Computed values

According to PBEsol on r2SCAN+rVV10 geometries, a free-standing (011) film of 8 cation layers cut from monoclinic (P21/c) HfO2 (with 3 H2O taken up on each face per 37 Å² cell) (remark: not checked against measurements; sensitive to the arrangement of H) has an abs. face-to-face vacuum-level offset of 0.01 eV.
At the r2SCAN on r2SCAN+rVV10 geometries level, a free-standing (101) film of 5 cation layers cut from tetragonal (P42/nmc) ZrO2 (indexed on a 3.6 × 3.6 × 5.2 Å cell, with 1 HCl taken up on each face per 45 Å² cell) (remark: not checked against measurements; sensitive to the arrangement of H) shows an abs. face-to-face vacuum-level offset of 0.01 eV.
According to r2SCAN+rVV10, a free-standing (-111) film of 8 cation layers cut from monoclinic (P21/c) Hf0.5Zr0.5O2 (Hf and Zr in alternate planes, with 4 H2O taken up on each face per 44 Å² cell) (remark: not checked against measurements; some molecules are loosely bound and turn easily; sensitive to the arrangement of H) has an abs. face-to-face vacuum-level offset of 0.05 eV and an ionisation potential shift relative to the clean slab (measured from the bulk valence band maximum, averaged over the two faces) of -1.67 eV.